Calculated properties

PtTe2Br (C2/m, no. 12) was studied in r2SCAN+rVV10, where its nearest neighbours (Pt–Te) equals 2.68 Å and its nearest neighbours (Te–Br) equals 3.31 Å. Within r²SCAN, Zr2CuSb3 (P-4m2, no. 115) is found to have a nearest neighbours (Cu–Sb) of 2.78 Å and a nearest neighbours (Zr–Sb) of 2.94 Å. In4GaSn (P4/mmm, no. 123) was studied in r²SCAN, where its nearest neighbours (In–In) equals 3.03 Å, its nearest neighbours (In–Ga) equals 3.15 Å and its nearest neighbours (In–Sn) equals 3.26 Å. Within r2SCAN+U, CuMn2CrO6 (P1) is found to have a nearest neighbours (Mn–O) of 1.88 Å, a nearest neighbours (Cu–O) of 1.92 Å and a nearest neighbours (Cr–O) of 1.93 Å. Within r²SCAN, ScZrGa4 (Imm2, no. 44) is found to have a nearest neighbours (Ga–Ga) of 2.50 Å, a nearest neighbours (Sc–Ga) of 2.88 Å and a nearest neighbours (Zr–Ga) of 2.92 Å. Within r2SCAN+rVV10, SrLuAuSe3 (P21/m) is found to have a nearest neighbours (Au–Se) of 2.64 Å, a nearest neighbours (Lu–Se) of 2.81 Å and a nearest neighbours (Sr–Se) of 3.08 Å. Within r²SCAN, CoNi5Pt6 (Immm, no. 71) is found to have a nearest neighbours (Ni–Pt) of 2.61 Å and a nearest neighbours (Co–Pt) of 2.64 Å. Within r2SCAN+rVV10, Tl3La2HoS6 (C2/m) is found to have a nearest neighbours (Ho–S) of 2.74 Å, a nearest neighbours (La–S) of 2.88 Å and a nearest neighbours (Tl–S) of 3.20 Å. Within r2SCAN+U+rVV10, CsMnScCl6 (P312, no. 149) is found to have a nearest neighbours (Sc–Cl) of 2.49 Å, a nearest neighbours (Mn–Cl) of 2.54 Å and a nearest neighbours (Cs–Cl) of 3.42 Å. Rb2AsOF5 (I4mm, no. 107) was studied in r²SCAN, where its nearest neighbours (As–O) equals 1.66 Å, its nearest neighbours (As–F) equals 1.80 Å and its nearest neighbours (Rb–O) equals 2.99 Å. Within r²SCAN, SrCuZn3 (Cmcm, no. 63) is found to have a nearest neighbours (Cu–Zn) of 2.48 Å and a nearest neighbours (Sr–Cu) of 3.28 Å. Within r²SCAN, ordered In0.5Ga0.5F2 (Cmcm, no. 63) is found to have a nearest neighbours (Ga–F) of 1.85 Å and a nearest neighbours (In–F) of 2.69 Å. Within r²SCAN, AgNpO2(SeO3) (P21/c, no. 14) is found to have a nearest neighbours (Se–O) of 1.70 Å, a nearest neighbours (Np–O) of 1.85 Å and a nearest neighbours (Ag–O) of 2.31 Å. Na3Ca2US6 (C2/m, no. 12) was studied in r²SCAN, where its nearest neighbours (U–S) equals 2.63 Å, its nearest neighbours (Ca–S) equals 2.82 Å and its nearest neighbours (Na–S) equals 2.87 Å. VNiIr2 (P4/mmm, no. 123) was studied in r²SCAN, where its nearest neighbours (Ni–Ir) equals 2.61 Å and its nearest neighbours (V–Ir) equals 2.61 Å. CaPtInSn (Amm2, no. 38) was studied in r²SCAN, where its nearest neighbours (Pt–Sn) equals 2.75 Å, its nearest neighbours (Pt–In) equals 2.79 Å and its nearest neighbours (Ca–Pt) equals 3.03 Å. Within r2SCAN+rVV10, Ag2Sc2USe6 (C2/m, no. 12) is found to have a nearest neighbours (Ag–Se) of 2.66 Å, a nearest neighbours (Sc–Se) of 2.71 Å and a nearest neighbours (U–Se) of 2.85 Å. YNiGa3 (I-4m2) was studied in r²SCAN, where its nearest neighbours (Ga–Ga) equals 2.45 Å, its nearest neighbours (Ni–Ga) equals 2.46 Å and its nearest neighbours (Y–Ga) equals 3.10 Å. Within r²SCAN, CrRh5Pt6 (Immm, no. 71) is found to have a nearest neighbours (Rh–Pt) of 2.70 Å, a nearest neighbours (Rh–Rh) of 2.71 Å and a nearest neighbours (Cr–Pt) of 2.72 Å. Within r²SCAN, La3Au7Si4 (C2/m, no. 12) is found to have a nearest neighbours (Au–Si) of 2.54 Å and a nearest neighbours (La–Si) of 3.13 Å. Within r²SCAN, La17Al4Ge9N33 (F-43m, no. 216) is found to have a nearest neighbours (Ge–N) of 1.80 Å, a nearest neighbours (Al–N) of 1.88 Å and a nearest neighbours (La–N) of 2.46 Å. Within r²SCAN, Ra2ScReO6 (Fm-3m) is found to have a nearest neighbours (Re–O) of 1.99 Å, a nearest neighbours (Sc–O) of 2.15 Å and a nearest neighbours (Ra–O) of 2.92 Å. Within r²SCAN, K2Zr(AsO4)2 (P-3, no. 147) is found to have a nearest neighbours (As–O) of 1.66 Å, a nearest neighbours (Zr–O) of 2.09 Å and a nearest neighbours (K–O) of 2.60 Å. Mn11Ta4O21 (P-3c1, no. 165) was studied in r2SCAN+U, where its nearest neighbours (Ta–O) equals 1.90 Å and its nearest neighbours (Mn–O) equals 2.06 Å.